First-principles data

Within r2SCAN+rVV10, an S atom (bonded to 2 H, and to Ti of the surface; donating 2 H bonds to O) of intact adsorbed H2S on bare anatase TiO2(101) (coverage 0.86 per nm²) is found to have a length of the S–H bond of 1.35 Å, a S–Ti bond length to the surface of 2.79 Å, a shortest donated H···O hydrogen-bond length of 2.25 Å and a Δz above the uppermost heavy atom of the adsorbate-free surface of 1.8 Å.

Within r2SCAN+rVV10, a surface S atom (bonded to H and Ge, and to In of the adsorbate; 0.2 Å below the adsorbate-free surface's top heavy atom) beside the adsorbed product of the step S-H* + InMe3 → S-InMe2* + CH4 on SH- and H-passivated Ge(100)-2×1 (one of each per dimer, SH lining one side of the row and H the other) (areal coverage of 0.78 per square nanometer) (remark: the product may have lower forms) is found to have a length of the S–H bond of 1.35 Å, a length of the S–Ge bond of 2.30 Å and a d(S–In_ads) of 2.78 Å.